Computed values

According to r²SCAN+rVV10, ordered Na0.2Li0.8I (space group Cmc21) has a max. k_t² of 8.9 %, a highest longitudinal piezoelectric charge constant of 32.5 pC/N, an e33,max of 0.30 C/m2, a maximum e31,f of 0.32 C/m2, a largest g33 over all crystal orientations of 574.0 mV m/N and a maximum piezoelectric energy-harvesting FOM (e31,f)²/(ε_0ε_r) of 2.1 GPa.